At the r2SCAN level, NiMg3Li2(0001) in P-3m1 (no spin) shows an E_surf of 0.7 J/m^2.